First-principles data

According to RPBE//rev-vdW-DF2, the reaction Al(CH3)2Cl2* → Al(CH3)2Cl* + Cl* on Al/Ru-terminated RuAl(110) (remark: a bond is so stretched that an adsorbate may be little more than its pieces; no saddle was found on the path; further bonds break past the saddle; the top lies below the separated reactants or products) has an energy of the highest point on the proposed path relative to the adsorbed reactant of -0.07 eV. According to r²SCAN on r²SCAN+rVV10 geometries, a Ti atom (bonded to 4 Cl, and to O of the surface) of intact adsorbed TiCl4 on fluorinated monoclinic HfO$_{2}$(001) with 7.6 × 10¹⁴ bridging F atoms/cm² (surface coverage 0.95 nm⁻²) (remark: one of several forms of this termination; the surface is metastable, as it has a lower form) has a Bader effective charge of titanium in the ground state of 2.09 e.